transition state of the gas-phase reaction MoO2Br2 + SiH(OSiH3)3 → MoO2(Si(OSiH3)3)Br + HBr, singlet path; second reactant: a molecular model of a hydride; surface modeled: silica; ωB97X-D3(BJ) (remark: another of the model's groups binds in the highest saddle, which may lie too low); Mo-Br distance (breaking bond) 2.80 Å; Mo-Br Mayer bond order (breaking bond) 0.53; H-Si distance (breaking bond) 2.04 Å; H-Si Mayer bond order (breaking bond) 0.10; Mo-Si distance (forming bond) 2.65 Å; Mo-Si Mayer bond order (forming bond) 0.72
gas-phase dissociative ionization e⁻ + Sn(nBu)Cl3 → SnCl3 + nBu⁺ (rearranged) + 2 e⁻; B2GP-PLYP-D3(BJ)//ωB97X-D3(BJ) (remark: not checked against measurements); thermochemical threshold energy at 0 K 9.90 eV
Si, complex of the vacancy and interstitial O, charge -1, spin 1/2, about C2v symmetry, nucleus: Si with 4 Si at 2.35 to 2.36 Å, 3.94 Å from the atom with the most spin, mean of 4 alike; DD-PBE0 on HSE06 geometries; net spin on the atom (in its Voronoi cell) 0.018 electrons
non-crystalline Al₂O₃ with 7.2 surface OH groups per square nanometer, dimethylbis(methylcyclopentadienyl)hafnium adsorbed, cell footprint 2.22 nm², gas pressure set to 10 Pa; transition-state theory on rev-vdW-DF2//r2SCAN+rVV10 (remark: not checked against measurements; includes a surface proton's move; one patch of a glass that a learned potential made; the slab has a lower form); log10 of the equilibrium fractional coverage by the intact molecule, ignoring reactions (250 °C) -6.1
Ruddlesden–Popper (RP) compound Sr₅Ti₄O₁₃, (001) film at 0% biaxial strain, space group Ccce, the ideal Ruddlesden-Popper cell's axes a ≤ b; DFT (LDA) (remark: not checked against measurements); lattice constant a 3.848 Å; lattice constant b 3.848 Å; lattice constant c 35.519 Å; volume per formula unit 262.95 Å³; mean bond angle at the anions that join octahedra 174.7 degrees
H-covered Si(001)-2×1, neutral Ge atom on Si's site, 2.36 nm² cell; r2SCAN+rVV10 (remark: this method missed its lab check); segregation energy from the ninth atomic layer to the top atomic layer (negative if favourable) 0.09 eV; segregation energy from the ninth atomic layer to the second atomic layer (negative if favourable) -0.02 eV; segregation energy from the ninth atomic layer to the third atomic layer (between the dimer rows) (negative if favourable) -0.03 eV; segregation energy from the ninth atomic layer to the third atomic layer (under a dimer row) (negative if favourable) 0.02 eV; segregation energy from the ninth atomic layer to the fourth atomic layer (between the dimer rows) (negative if favourable) -0.04 eV; segregation energy from the ninth atomic layer to the fourth atomic layer (under a dimer row) (negative if favourable) 0.03 eV
subsurface interstitial O under the Al-terminated RuAl(100) surface, 1.4 O atoms/nm², most stable site 2.15 to 4.3 Å deep; rev-vdW-DF2; vibrational frequency of O in the fixed host (lowest of three modes) 350 cm⁻¹; vibrational frequency of O in the fixed host (middle of three modes) 357 cm⁻¹; vibrational frequency of O in the fixed host (highest of three modes) 625 cm⁻¹
the first transition state in the aqueous cleavage of the Zr-N bond of ZrF3-NHZr(OH)3 (a cluster model of the oxidised surface of a nitride of Zr) by HF, 3 further explicit waters, etchant at 1 mol/L, a path on which the metal first binds the new group; at this point: Zr-F forms; ωB97M-V/SMD//B3LYP-D4; Zr-N Wiberg bond order (bond to the leaving group) 0.49; intrinsic atomic orbital charge on the central Zr 1.89 e; intrinsic atomic orbital charge on the leaving N -0.98 e; Zr-F Wiberg bond order (forming bond) 0.08